DFT results

Calculations on trirutile ZnSb2O6(100) covered by hexagonal AuSn(10-11) with r2SCAN+rVV10 (remark: this method failed a lab check: work of separation) yield a work of separation of 1.37 J/m². With r2SCAN+rVV10, we obtain for trigonal Sm2O2Se(01-11) covered by cubic InSb(110) a work of separation of 0.342 J/m², a shortest distance across of 2.29 Å and an interface dipole of 0.796 eV.